First-principles data

r2SCAN+rVV10 gives rhombohedral K1 Te4 Zr2 in R-3m, no. 166 a calculated density of 5.62 g/cm³, an energy above the convex hull of competing phases of 18 meV per atom, an E_coh per atom of 4.40 eV atom⁻¹ and a density of states at the Fermi energy of 0.44 per eV per atom.
r2SCAN meta-GGA gives the (100) face of ullmannite-type PdSbSe a specific surface energy of 0.48 J/m².
r2SCAN+rVV10 predicts that the (211) face of germanium has a specific surface energy of 1.39 J/m². Experiment gives Ge (Fd-3m) a surface energy of 1.06 J/m² ({111} implied).
r2SCAN+rVV10 gives monoclinic Sr1 Te3 Zn2 in Cc, no. 9 a bulk modulus B_0 of 36 GPa.
r2SCAN+rVV10 gives tetragonal Bi1 La4 Pb2 in I-42d, no. 122 a calculated density of 8.18 g/cm³, an energy above the convex hull of competing phases of 6 meV per atom, an E_coh per atom of 4.60 eV atom⁻¹ and a density of states at the Fermi energy of 0.73 per eV per atom.
r2SCAN meta-GGA predicts that triclinic F48 Ga8 Ta7 V1 in P1, no. 1 has an E_form of -3.01 eV atom⁻¹.
r2SCAN meta-GGA gives tetragonal Al3 C4 Y5 in P4/mbm, no. 127 an E_form of -0.52 eV atom⁻¹.
HSE06 hybrid DFT predicts that triclinic La36 Mo5 O72 W1 in P-1, no. 2 has a computed E_gap of 3.73 eV.
r2SCAN+rVV10 gives the (001) face of monoclinic As1 O4 Sb1 in P21/m, no. 11 a specific surface energy of 0.26 J/m².
r2SCAN meta-GGA predicts that the (012) surface of BaYFe2O5 in Pmma (remark: may be polar) has a specific surface energy of 0.94 J/m².
r2SCAN meta-GGA predicts that D022 HfAl3 in I4/mmm has a calculated density of 6.33 g/cm³, an E_coh per atom of 4.71 eV atom⁻¹ and a density of states at the Fermi energy of 0.289 per eV per atom.
r2SCAN meta-GGA gives tetragonal Ge1 Mn1 Ni6 in P4/mmm, no. 123 a mean E_vac for a set of vacancies of 1.55 eV.
r2SCAN meta-GGA gives the (10-10) face of hexagonal Mg1 Pt1 Sm1 in P-62m, no. 189 a specific surface energy of 1.19 J/m².
r2SCAN meta-GGA predicts that the (11-3) face of monoclinic Na2 S3 Zn2 in P21/c, no. 14 has a specific surface energy of 0.39 J/m².
r2SCAN meta-GGA predicts that cubic Ba3 O4 Sr1 in Pm-3m, no. 221 has a shear modulus of 41 GPa and a Young's modulus E of 105 GPa.
r2SCAN meta-GGA predicts that triclinic Fe3 Li4 Nb2 O16 Ti3 in P1, no. 1 has a maximum on-site magnetic moment of 3.50 μ_B, a saturation magnetisation μ_0M_s of 0.00 T and an energy of the lowest non-ferromagnetic order relative to the ferromagnetic state of -5 meV per magnetic atom.